ZrTiB4 (Immm) by MS-B86bl => N(E) within ~0.2 eV of EF 0.115 states/eV per atom